First-principles data

crystal  space group  theory  theoretical band gap [eV]
Au5Sb  P4/mmm, no. 123  hybrid DFT (HSE06)  0.00